## Al4 Ca1 (I4/mmm, tetragonal), 0.2 atomic percent excess calcium
RPBE + transition-state theory with r²SCAN vibrations results
remark: the same calculation in r2SCAN missed its lab check on diffusion in compounds; a lower path may exist
activation energy for net-transport (non-tracer) diffusion of Ca in the basal plane at 300 °C: 1.25 eV
log10[D_Ca (cm² s⁻¹)] for net mass transport, not tracer diffusion, at 100 °C, ⊥ c: -21.0
log10[D_Ca (cm² s⁻¹)] for net mass transport, not tracer diffusion, at 300 °C, ⊥ c: -15.0
log10[D_Ca (cm² s⁻¹)] for net mass transport, not tracer diffusion, at 400 °C, ⊥ c: -13.4

## CaSi (Cmcm), 0.2 at.% excess Ca
PBEsol + transition-state theory with r²SCAN vibrations results
remark: the same calculation in r2SCAN missed its lab check on diffusion in compounds; a lower path may exist
Arrhenius activation energy of the a-axis net-transport diffusion coefficient (not the tracer one) of Ca at 300 °C: 2.88 eV
lg D of Ca parallel to a at 100 °C, mass-transport diffusivity rather than tracer diffusivity, D in cm² s⁻¹: -41.1
lg D of Ca parallel to a at 300 °C, mass-transport diffusivity rather than tracer diffusivity, D in cm² s⁻¹: -27.5
lg D of Ca parallel to a at 400 °C, mass-transport diffusivity rather than tracer diffusivity, D in cm² s⁻¹: -23.7

## calcium disilicide (R$\bar{3}$m, rhombohedral), 0.2 atomic percent excess calcium
PBEsol + transition-state theory with r²SCAN vibrations results
remark: the same calculation in r2SCAN missed its lab check on diffusion in compounds; a lower path may exist
activation energy for net-transport (non-tracer) diffusion of Ca in the basal plane at 300 °C: 2.44 eV
log10[D_Ca (cm² s⁻¹)] for net mass transport, not tracer diffusion, at 100 °C, ⊥ c: -35.5
log10[D_Ca (cm² s⁻¹)] for net mass transport, not tracer diffusion, at 300 °C, ⊥ c: -24.1
log10[D_Ca (cm² s⁻¹)] for net mass transport, not tracer diffusion, at 400 °C, ⊥ c: -20.9